DFT results

Within LC-ωPBE-D3(BJ)/SMD//B3LYP-D4 with no outer waters, the aqueous conversion of [Ce(HO2)(H2O)6]²⁺ (distorted square antiprismatic, doublet, ligand bound by 1 O and 1 OH, protonated at coordinated O) to [Ce(HO2)(H2O)7]²⁺ (capped square antiprismatic, doublet, ligand bound by 1 O and 1 OH, protonated at coordinated O) (balanced by liquid water; ligand, in any protonation state: peroxide) (remark: not checked against measurements) is found to have a standard free energy change ΔG° at 25 °C of 3.0 kJ mol⁻¹.
the aqueous conversion of [Cd(CH2N5)(H2O)5]⁺ (distorted octahedral, singlet, ligand bound by 1 ring N) to [Cd(CH2N5)(H2O)5]⁺ (octahedral, singlet, ligand bound by 1 ring N) (ligand, in any protonation state: 5-aminotetrazolate) was studied in r²SCAN-D4/SMD//B3LYP-D4 with no outer waters (remark: not checked against measurements), where its standard free energy change ΔG° at 25 °C equals -4.0 kJ mol⁻¹.
the aqueous conversion of [Mg(C2H4O7P2)(H2O)4]²⁻ (octahedral, singlet, ligand bound by 2 phosphoryl O, protonated at alcohol O) to [Mg(C2H5O7P2)(OH)(H2O)]²⁻ (tetrahedral, singlet, ligand bound by 2 phosphoryl O, protonated at alcohol O and phosphoryl O) (balanced by liquid water; ligand, in any protonation state: 1-hydroxyethane-1,1-diphosphonate) was studied in PBE0-D3(BJ)/SMD//B3LYP-D4 with no outer waters (remark: not checked against measurements), where its standard free energy change ΔG° at 25 °C equals 19.7 kJ mol⁻¹.
Within ωB97M-V/SMD//B3LYP-D4 with no outer waters, the aqueous conversion of [Ce(C2H3O2)2(H2O)6]⁺ (capped square antiprismatic, doublet, ligand bound by 3 carboxyl O) to [Ce(C2H3O2)2(H2O)5]⁺ (tricapped trigonal prismatic, doublet, ligand bound by 4 carboxyl O) (balanced by liquid water; ligand, in any protonation state: acetate) (remark: not checked against measurements) is found to have a standard free energy change ΔG° at 25 °C of -5.2 kJ mol⁻¹.
the aqueous conversion of [AsO2(HO2)(OH)]⁻ (tetrahedral, singlet, ligand bound by 1 O, protonated at O) to [AsO(HO2)(OH)3]⁻ (trigonal bipyramidal, singlet, ligand bound by 1 O, protonated at O) (balanced by liquid water; ligand, in any protonation state: peroxide) was studied in LC-ωPBE-D3(BJ)/SMD//B3LYP-D4 with no outer waters (remark: not checked against measurements), where its standard free energy change ΔG° at 25 °C equals 29.1 kJ mol⁻¹.
Within ωB97M-V/SMD//B3LYP-D4 with no outer waters, the aqueous conversion of [Ba(C3H2O4)(H2O)6] (distorted dodecahedral, singlet, ligand bound by 2 carboxyl O) to [Ba(C3H2O4)(H2O)7] (square antiprismatic, singlet, ligand bound by 1 carboxyl O) (balanced by liquid water; ligand, in any protonation state: malonate) (remark: not checked against measurements) is found to have a standard free energy change ΔG° at 25 °C of 7.4 kJ mol⁻¹.
the aqueous conversion of [Hf(C6H5O7)(OH)2(H2O)2]⁻ (capped octahedral, singlet, ligand bound by 1 alcohol O and 2 carboxyl O, protonated at carboxyl O) to [Hf(C6H6O7)(OH)3(H2O)]⁻ (octahedral, singlet, ligand bound by 1 alcohol O and 1 carboxyl O, protonated at carboxyl O ×2) (balanced by liquid water; ligand, in any protonation state: citrate) was studied in PBE0-D3(BJ)/SMD//B3LYP-D4 with no outer waters (remark: not checked against measurements), where its standard free energy change ΔG° at 25 °C equals 2.1 kJ mol⁻¹.
the aqueous conversion of [Al(C4H3O6)(H2O)3] (octahedral, singlet, ligand bound by 1 alcohol O and 2 carboxyl O, protonated at alcohol O) to [Al(C4H4O6)(OH)(H2O)3] (octahedral, singlet, ligand bound by 1 alcohol O and 1 carboxyl O, protonated at alcohol O and carboxyl O) (balanced by liquid water; ligand, in any protonation state: L-tartrate) was studied in ωB97M-V/SMD//B3LYP-D4 with no outer waters (remark: not checked against measurements), where its standard free energy change ΔG° at 25 °C equals 20.8 kJ mol⁻¹.